Computed values

Within r²SCAN+rVV10, a full inhibitor layer of FC6H4NH2 (bound by FC6H4NH2 + OH* → C6H5NF* + H2O) on amorphous HfO2 with 6.7 OH per nm² (1.19 nm² cell, 3.3 molecules per nm²) (remark: one patch of a glass that a learned potential made) is found to have a slab highest occupied molecular orbital (HOMO) energy, E − E_vac of -5.16 eV and a lowest unoccupied state of the slab, referenced to vacuum of -2.65 eV.
Within r²SCAN+rVV10, a full inhibitor layer of aniline (bound by aniline → C6H6N* + H*, opening a bond of the surface) on Si0.5Ge0.5(100) carrying OH on the Si and H on the Ge of each dimer, alternately on either side of the row (in-plane cell area 1.22 nm², areal density of 3.3 molecules/nm²) (remark: this layer may not form) is found to have a slab highest occupied molecular orbital (HOMO) energy, E − E_vac of -4.40 eV and a lowest unoccupied state of the slab, referenced to vacuum of -2.79 eV.
silicon (100) surface, 2×1 dimer reconstruction, with one hydrogen atom on each dimer atom (2.36 nm² periodic slab model) was studied in r²SCAN+rVV10, where its slab highest occupied molecular orbital (HOMO) energy, E − E_vac equals -5.39 eV and its lowest unoccupied state of the slab, referenced to vacuum equals -3.40 eV.